Simulation summary

Calculations on Mg2Cu7Al12 (space group No. 174) with DFT-r2SCAN yield an interband part of Im ε(ω) at a photon energy of 3 eV of 16 and an interband part of Im ε(ω) at a photon energy of 5 eV of 4.6.
Calculations on Cu2HgSnTe2Se2 (space group Fmm2) with r2SCAN+rVV10 yield an interband part of Im ε(ω) at a photon energy of 0.5 eV of 5.7, an interband part of Im ε(ω) at a photon energy of 0.75 eV of 6.3, an interband part of Im ε(ω) at a photon energy of 1 eV of 7.8, an interband part of Im ε(ω) at a photon energy of 1.25 eV of 9.4, an interband part of Im ε(ω) at a photon energy of 1.5 eV of 9.8 and an interband part of Im ε(ω) at a photon energy of 2 eV of 7.0.
Calculations on Sc2Rh2Zn (space group No. 71) with DFT-r2SCAN yield an interband part of Im ε(ω) at a photon energy of 3 eV of 18 and an interband part of Im ε(ω) at a photon energy of 5 eV of 8.3.
Calculations on Sr2AgAu4Si3 (space group No. 115) with DFT-r2SCAN yield an interband part of Im ε(ω) at a photon energy of 0.5 eV of 60, an interband part of Im ε(ω) at a photon energy of 0.75 eV of 28, an interband part of Im ε(ω) at a photon energy of 1 eV of 17, an interband part of Im ε(ω) at a photon energy of 1.25 eV of 15, an interband part of Im ε(ω) at a photon energy of 1.5 eV of 15 and an interband part of Im ε(ω) at a photon energy of 2 eV of 15.